Crystal, System, Functional, C–H separation at the saddle point for the bond that breaks [Å], Lower bound on the imaginary frequency of the transition state [cm⁻¹]
clean (0001) surface of ruthenium, "reaction Ru(tmm)(CO)3 → C7H5O3Ru* + H* (by C-H scission; Ru(tmm)(CO)3 = tricarbonyl(trimethylenemethane)ruthenium), simulation cell cross-section 1.01 nm²", r²SCAN+rVV10, 1.57, 818
clean (110) surface of molybdenum, "reaction aniline → C6H6N* + H* (by C-H scission), simulation cell cross-section 1.12 nm²", r²SCAN+rVV10, 1.66, 1137
clean (111) surface of copper, "reaction RuCpEt(CO)2 → C9H9O2Ru* + H* (by C-H scission; RuCpEt(CO)2 = dicarbonyl(cyclopentadienyl)(ethyl)ruthenium), simulation cell cross-section 0.88 nm²", r²SCAN+rVV10, 1.60, 994